First-principles data

We ran ωB97M-V//ωB97X-D3(BJ) on the gas-phase dissociative ionization e⁻ + Mo(allyl)(CO) → Mo(allyl)⁺ + CO + 2 e⁻ (remark: not checked against measurements; a ground state's spin is unsure) and found that its thermochemical threshold at 0 K is 7.37 eV.
We ran hybrid DFT (HSE06) on interstitial B in MgO [Fm-3m] (in the lowest form on its migration path) (remark: not checked against measurements) and found that its relaxation volume in charge state +3 with the Fermi level at the valence band maximum is 16.8 Å³ and its V_rel (q = +3, EF = CBM) is 47.7 Å³.
When BH3(ads) → BH2(ads) + H(ads) on the Ru(0001) surface is calculated with r2SCAN+rVV10//rev-vdW-DF2 (remark: not checked against measurements), the energy change of the surface reaction, each species adsorbed on its own is 0.05 eV.
When O migration by the interstitial mechanism in PtAl2 [Fm-3m] is calculated with DFT (r2SCAN) (remark: not checked against measurements; a lower, broken-up form of the interstitial isn't counted), the Em (3D diffusion, without ZPE) is 0.25 eV and the 3D migration energy barrier Em with zero-point correction is 0.23 eV.
We ran r2SCAN with spin–orbit coupling on La5RuPb3 [P6_3/mcm] (r2SCAN structure) and found that its average carrier speed at the Fermi level is 1.95 ×10⁵ m/s.
When the reaction SiH2Cl* → SiH2* + Cl* (decomposition of an adsorbed fragment; the group's Cl moves to a surface Si atom that is three or more bonds from its site, and its Si atom bonds to a surface Si atom that is bonded to its site) at two neighbouring rebonded atoms at a step's foot (Si-SiH2Cl and Si-Cl) on otherwise uncovered (2×1) Si(001) with SB steps in the rebonded configuration (4.73 nm² cell) is calculated with r2SCAN+rVV10 (remark: this method missed its lab check on barriers; a bare dimer is flat rather than buckled in some state; its electronic state is in doubt; the steps were kept buckled, though a level form with spins is lower in some methods), the E_act is 0.90 eV and the barrier for the reverse reaction is 1.49 eV.
We ran hybrid DFT (HSE06) on Cu incorporated on the Ga sublattice in wurtzite GaN [P6_3mc] (charge +1, spin 3/2, about C3v symmetry, nucleus: Ga with 4 N at 1.93 to 1.97 Å, 3.2 Å from the atom with the most spin, mean of 9 alike) (remark: the isotropic part lacks core polarization) and found that its smallest-magnitude principal value of the ⁶⁹Ga hyperfine tensor is -20.3 MHz, its ⁶⁹Ga principal hyperfine coupling constant (second largest in magnitude) is -23.5 MHz and its largest-magnitude principal value of the ⁶⁹Ga hyperfine tensor is -24.4 MHz.
We ran LAK on r2SCAN geometries on an In atom (bonded to 6 O; 2.56 Å from the defect) at interstitial H (charge -1; as a hydroxyl; nearest metals Zn at 2.4 Å, Zn at 2.5 Å, In at 2.6 Å, Zn at 3.0 Å and Ga at 3.4 Å) in glassy InGaZnO4 (remark: such values missed their lab check, which had only other elements; a learned potential made the glass; metals trap two of the electrons, and in HSE06 such forms are almost never as stable as charge +1) and found that its ¹¹⁵In quadrupolar coupling constant C_Q is -200 MHz.
When the A step (close-packed, with a square microfacet) on the (111) surface of NiSi2 (fluorite structure, unreconstructed, terrace ending in a whole Si-Ni-Si layer, one layer high, from the vicinal (335) surface with terraces 12.1 Å wide, second lowest-energy edge termination in PBEsol at midway chemical potentials, whose least coordinated atom is Si with 5 neighbours, with 1 more Si atom per period than the crystal and its terraces would have) is calculated with DFT-PBEsol (remark: the same calculation in r2SCAN+rVV10 missed its lab check), the step formation energy per period at chemical potentials midway between the elemental limits is 935 meV, the ledge energy per unit length at the centre of the chemical potential window set by the pure elements is 245.3 meV/Å, the nickel-rich step-edge formation energy per repeat (μ_Ni at its pure-element value) is 1273 meV and the silicon-rich step-edge formation energy per repeat (μ_Si at its pure-element value) is 597 meV.
When the reaction Si-CH3 + H2O → Si-OH + CH4 of one molecule with one Si-CH3 bond in amorphous organosilicate dielectric (SiCOH) containing one -CH3 group per silicon atom (simulated as Si22C22O33H66) (lowest found in a search over such bonds) is calculated with r2SCAN+rVV10 (remark: barely checked against measurements; the glass is a bond-switching model; probably about 0.2 eV too low, to judge by coupled cluster on molecules), the transition state energy ETS (referenced to the free gas and pristine glass) is 1.48 eV.
We ran DFT (r2SCAN) on a Ga atom (neighbours O at 1.78, 1.83, 1.84 and 1.87 Å; nearest metal Ga at 3.00 Å; 4.94 Å from the defect) at an O vacancy holding one H (charge 0; as H on metal; the missing O was bonded to 2 Ga and 2 Zn; nearest metals Zn at 1.9 Å, Ga at 2.1 Å, Ga at 2.1 Å, Zn at 2.3 Å and Zn at 3.2 Å) in amorphous gallium zinc oxide with an atomic Ga:Zn ratio of 1:1 (remark: not checked against measurements; a learned potential made the glass; this method's Ga and In couplings were 30 to 70% too small in two measured radicals; the isotropic part lacks core polarization; this form is never the stable one in HSE06) and found that its a_iso for ⁶⁹Ga is -32.2 MHz, its ⁶⁹Ga principal hyperfine coupling (smallest in magnitude) is -31.3 MHz, its principal ⁶⁹Ga hyperfine coupling constant of intermediate magnitude is -32.2 MHz and its ⁶⁹Ga hyperfine principal value (largest in magnitude) is -33.1 MHz.
We ran DFT (r2SCAN) on a Ga atom (with a share of the trapped electrons; neighbours O at 1.84, 1.86 and 1.89 Å; nearest metal Ga at 2.74 Å; 1.43 Å from the defect) at an O vacancy (charge 0; the missing O was bonded to 2 Ga and 2 Zn; nearest metals Ga at 1.4 Å, Ga at 1.6 Å, Zn at 2.1 Å, Zn at 2.5 Å and Zn at 3.3 Å) in amorphous In-Ga-Zn-O (In:Ga:Zn = 1:3:6) (remark: a learned potential made the glass) and found that its number of s electrons gained within the atom's sphere on introducing the defect is 0.05.
We ran HSE06-D3(BJ)//r2SCAN+rVV10 with a ωB97M-V cluster correction on the etch step (*O)3TiF + HF(g) + H2O(g) → (*O)2TiF2···*OH + H2O(g) (HF adding across the Ti-O back bond, with H2O as the proton's relay; Ti in place of the reacting Si atom) on hydroxylated (101) face of α-cristobalite (SiO2) bearing 4.9 Q³ silanols per nm² (1.63 nm² cell) (remark: r2SCAN+rVV10 missed its lab check on barriers) and found that its barrier height relative to the separated reactants is -1.18 eV and its reverse barrier from the adsorbed products is 0.18 eV.
When the reaction [C6H13S]* + HfCl4 → Cl* + [C6H13S]HfCl3 at a full inhibitor layer of hexanethiol (bound by HexSH + OH* → C6H13S* + H2O; 4.2 per nm²), less one molecule per cell, on amorphous HfO2 with 6.7 OH per nm² (1.19 nm² cell, gas at 10 Pa) is calculated with transition-state theory on optB88-vdW//r2SCAN+rVV10 (remark: not checked against measurements; a lower path may exist; from a constrained structure, not a true saddle; one patch of a glass that a learned potential made; the products lie above the transition state; the top may be a constrained point on the way into the layer; with estimated vibrations), the decadic logarithm of the rate coefficient in s⁻¹ for reaction out of the adsorbed state at 250 °C is 2.2.
When an isolated Fe⁰–La⁰ atom pair (lowest electronic state found, relative to the separate atoms) is calculated with scalar-relativistic r2SCAN (remark: not checked against measurements), the pair potential V(r) at r = 0.3 Å is 8943.1 eV, the pair potential V(r) at r = 0.35 Å is 6001.8 eV, the pair potential V(r) at r = 0.4 Å is 4199.8 eV, the pair potential V(r) at r = 0.45 Å is 2970.4 eV, the pair potential V(r) at r = 0.5 Å is 2112.5 eV and the pair potential V(r) at r = 0.6 Å is 1138.9 eV.
When a free-standing ZrO2 slab (parent phase: polar orthorhombic Pca21, orientation: (010), cation layers: 6) (polar axis c, with 2 NH3 taken up on each face per 27 Å² cell) is calculated with HSE06 on r2SCAN+rVV10 geometries (remark: not checked against measurements; sensitive to the arrangement of H), the vacuum-level difference ΔE_vac between the two sides (absolute value) is 0.01 eV and the ionization potential change ΔI compared with the bare slab (bulk valence band top to vacuum level, both faces averaged) is -2.37 eV.
We ran r2SCAN+rVV10//rev-vdW-DF2 on the reaction 6 Al(C2H5)3(g) + 1/2 [ScCl3]2(g) → Al3Sc(s) + 3 Al(C2H5)2Cl(g) + 12 C2H4(g) + 6 H2(g) (remark: this method missed its lab check, putting depositions too far uphill) and found that its reaction energy (electronic) is 11.77 eV, its free energy change of the reaction at 200 °C, 1 bar of each gas is 1.27 eV, its free energy change of the reaction at 300 °C, 1 bar of each gas is -0.57 eV and its free energy change of the reaction at 400 °C, 1 bar of each gas is -2.39 eV.
We ran transition-state theory on r2SCAN+rVV10 on the reaction C2H5O* + H2O → EtOH + OH* at a full inhibitor layer of ethanol (bound by EtOH → C2H5O* + ½ H2; 6.7 per nm²) on bare (110) face of tungsten (1.48 nm² cell, gas at 10 Pa) (remark: this method missed its lab check on layers' densities and losses; includes a rearrangement of the surface; the loss may only thin the layer) and found that its log10 of the net rate per site in s⁻¹ at 150 °C, ignoring competing reactions is 4.8, its log10 of the net rate per site in s⁻¹ at 250 °C, ignoring competing reactions is 4.6, its log10 of the net rate per site in s⁻¹ at 350 °C, ignoring competing reactions is 4.3 and its log10 of the net rate per site in s⁻¹ at 450 °C, ignoring competing reactions is 3.9.
When an O atom (bonded to 2 In and 1 Ga; to 3 In and 1 Ga without the defect; 3.34 Å from the defect) at an O vacancy (charge 0; the missing O was bonded to 4 In; nearest metals In at 1.9 Å, In at 2.2 Å, In at 2.6 Å, In at 2.7 Å and Zn at 3.2 Å) in amorphous In-Ga-Zn-O (In:Ga:Zn = 2:1:1) is calculated with DFT (r2SCAN) (remark: such values missed their lab check; a learned potential made the glass), the ¹⁷O C_Q is 5.70 MHz and the electric field gradient asymmetry parameter is 0.54.
When the gas-phase reaction SeH(NH2) → SeH + NH2 is calculated with CCSD(T)//PBE0-D3(BJ) (remark: not checked against measurements), the bond strength as the dissociation enthalpy at T = 298 K is 231.0 kJ/mol.
We ran RPBE on r2SCAN+rVV10 geometries on single Co atom on free-standing graphene with a six-atom vacancy (one ring removed) whose 6 edge atoms are each terminated by one F (remark: the same calculation in r2SCAN+rVV10 missed its lab check) and found that its ETS − E_free atom for penetration through the sheet is 0.29 eV and its ETS for penetration vs. adatom on the pristine sheet is 0.43 eV.
When Si(CH3)2(OH)-OH(aq) (before any attack on the bond shown by the dash) is calculated with ωB97M-V/SMD//B3LYP-D4, the Si–O(leaving group) Wiberg bond index is 0.74, the intrinsic atomic orbital partial charge on the central silicon atom is 1.74 e, the net atomic charge of the leaving O from IAO population analysis is -0.92 e, the highest occupied orbital eigenvalue εH is -10.526 eV and the LUMO eigenvalue (state may have diffuse character) is 0.818 eV.
When N(CH3)2 loss from AlH(N(CH3)2)* to give AlH* + N(CH3)2* on Al3Ta(110) (Al-terminated) is calculated with rev-vdW-DF2, the Al-N bond length in the transition state (breaking bond) is 2.85 Å, the transition-state imaginary-mode wavenumber with immobile slab atoms, sign dropped is 62 cm-1, the total net Bader charge of the adsorbed species in the TS geometry is -0.80 e and the ΔZPE‡ (forward) is -0.04 eV.
We ran harmonic transition-state theory on optB88-vdW//rev-vdW-DF2 on the dissociation of CH3CH* into CH2CH* and H* on the Si-terminated TiSi(210) surface (lattice parameters b < c < a) (remark: the same calculation in rev-vdW-DF2 missed its lab check on barriers) and found that its log10 of the forward rate coefficient in s⁻¹ at 200 °C is 7.2, its log10 of the forward rate coefficient in s⁻¹ at 300 °C is 8.3, its log10 of the forward rate coefficient in s⁻¹ at 400 °C is 9.0 and its log10 kb (s⁻¹ per site, unit coverages) at 300 °C is 10.7.
We ran r2SCAN+rVV10 on clean c-TaN(100) substrate, distorted, after WF6 adsorption (coverage 0.65 per nm², intact) (remark: a lower magnetic state wasn't used; the thin slab distorts; the surface is metastable, as it has a lower form; a bond of the surface opens) and found that its shortest bond from adsorbate W to surface Ta is 2.56 Å, its shortest bond from adsorbate F to surface Ta is 2.08 Å, its shortest bond from adsorbate W to surface N is 2.20 Å and its maximum change in W–F bond length upon adsorption is 0.320 Å.
When homolytic cleavage of the Re–F bond in gaseous ReF is calculated with PBE0-D3(BJ)//ωB97X-D3(BJ) (remark: not checked against measurements; includes a large, rough spin-orbit shift; a ground state's spin is unsure), the bond strength (BDE, 0 K) is 4.47 eV.
We ran r2SCAN+rVV10 on an inhibitor layer of (tert-butyl)(dimethylamino)dimethylsilane (bound by SiMe2(tBu)(NMe2) + H* → SiC6H15* + C2H7N) on amorphous Al2O3 with 7.2×10¹⁴ OH/cm² (1.11 nm² cell) (remark: this method missed its lab check on layers' densities and losses; one patch of a glass that a learned potential made; the slab has a lower form; this layer may not form) and found that its saturation coverage, until sites run out or further molecules gain over 0.6 eV less than the first is 1.8 molecules per nm².
We ran binary-encounter-Bethe (BEB) theory on Hartree-Fock orbitals with an ωB97M-V threshold on gaseous InMe2(OH) (name: hydroxodimethylindium) (remark: not checked against measurements) and found that its peak electron-impact total ionization cross section (TICS) is 11.6 Å² and its electron impact energy at maximum σ_ion is 81 eV.
We ran hybrid DFT (HSE06) on polar orthorhombic (Pca21) ZrO2 with Lu on 3.12% of the cation sites and Ta on 3.12% of the cation sites (stress-free, one quasi-random Zr30LuTaO64 cell, single domain, axis 1 the long one and 3 along the polarization as counted from fluorite) (remark: not checked against measurements) and found that its piezoelectric tensor element e33 is -1.42 C/m2, its piezoelectric tensor element e31 is -2.13 C/m2, its piezoelectric tensor element e32 is -1.79 C/m2, its piezoelectric tensor element e15 is -0.34 C/m2 and its piezoelectric tensor element e24 is 0.65 C/m2.
We ran PBE0-D3(BJ)/SMD//B3LYP-D4 with no outer waters on the aqueous conversion of [Zn(C3H4N2)2(H2O)4]²⁺ (octahedral, singlet, ligand bound by 2 ring N, protonated at ring N ×2) to [Zn(C3H4N2)2(H2O)2]²⁺ (tetrahedral, singlet, ligand bound by 2 ring N, protonated at ring N ×2) (balanced by liquid water; ligand, in any protonation state: imidazole) (remark: not checked against measurements) and found that its standard Gibbs energy change at 25 °C is -13.1 kJ/mol.
We ran r2SCAN+rVV10//rev-vdW-DF2 on the reaction Mo(C6H6)2(g) + 6 H2(g) → Mo(s) + 6 C2H4(g) (remark: this method missed its lab check, putting depositions too far uphill) and found that its reaction energy (electronic) is -0.32 eV, its free energy change of the reaction at 200 °C, 1 bar of each gas is -0.05 eV, its free energy change of the reaction at 300 °C, 1 bar of each gas is -0.16 eV and its free energy change of the reaction at 400 °C, 1 bar of each gas is -0.25 eV.
When F on O's site in amorphous Ga-Zn oxide (Ga:Zn = 2:1) (at an O site originally bonded to Ga at 1.87 Å, Ga at 1.90 Å, Ga at 1.94 Å) is calculated with hybrid DFT (HSE06) (remark: a learned potential made the glass; not checked against measurements; one site in one model), the E_CBM - E(−/+) is 0.14 eV.